formula	symmetry	functional	remark	bulk modulus B [GPa]
Ta2HfC2Si	I4mm	GGA-PBEsol	-	195
CsZn4Bi3	P4/mmm	GGA-PBEsol	-	24
As3 I4 P1 Te4	P3m1, No. 156	rVV10	-	29
Au1 Mo1 Zr2	Fm-3m, No. 225	MACE-MPA-0 (machine-learned potential)	-	167
Cs2 I4 K1 Rb1	Cmmm, No. 65	GGA-PBEsol	-	11
ZrPt6Al	P4/mmm	EAM (force field)	-	186
Nb1 Se3 Te1 W1	P3m1, No. 156	BEEF-vdW	-	25
Cs1 Mg4 P3	P4/mmm, No. 123	MACE-MPA-0 (machine-learned potential)	-	27
Cd1 Lu1 N1 O1	Pmma, No. 51	SevenNet-l3i5 (machine-learned potential)	-	110
Sn8PbSi	I-4	GFN1-xTB (tight binding)	-	59
Ir2PtCuAl4	C222	HSE	-	203
Ag2 I4 In1 Tl1	P2/m, No. 10	GGA-PBEsol	-	30
BaSb2O6	C2/m	MACE-MPA-0+D3(BJ) (machine-learned potential)	-	77
TaNbCS2	C2/m	rVV10	-	74
Co3 Ir1 La2 Ti4	Amm2, No. 38	GGA-PBEsol	-	122
MgYAu2Ga2	P-3m1	PET-OMat-S (machine-learned potential)	-	81
Al1 As2 In2 N1	I-4m2, No. 119	GGA-PBEsol	-	79
As1 Be1 Ge1 P1	I212121, No. 24	PET-OMAD-S (machine-learned potential)	-	78
Au7 Pd1	Fm-3m, No. 225	PET-OMAD-S (machine-learned potential)	-	168
Ba1 Li2 O4 Ti1	I-42m, No. 121	SevenNet-l3i5 (machine-learned potential)	-	68
Br6 K1 V1	C2/m, No. 12	PET-OMat-S (machine-learned potential)	-	5
Al2 As1 B4 N5	R3, No. 146	GGA-PBEsol	-	201
Cu1 Ga1 W4	I422, No. 97	GGA-PBEsol	-	268
Co1 Mn1 Rh1 Sn1	Pmmm, No. 47	r²SCAN	doubtful: it relaxed to a cell whose proportions differ from the given one's by over 8%	155